formula, symmetry, theory, result
W2O2(PO4)(P2O7), "P-1, triclinic", r²SCAN+U, m_e* 6.20 m₀
NaLa2InS5, Cmc21, DFT-r2SCAN, nearest-neighbour In–S distance 2.44 Å; nearest-neighbour Na–S distance 2.71 Å; nearest-neighbour La–S distance 2.84 Å
Co2RuGaC, "P4/mmm, tetragonal", DFT-r2SCAN, average volume per atom 11.2 Å3/atom
Mn3FeCl8, "C2/m, monoclinic", DFT-HSE06, maximum absolute local magnetic moment on Mn (atomic-sphere integration) 4.50 μ_B; maximum absolute local magnetic moment on Fe (atomic-sphere integration) 3.64 μ_B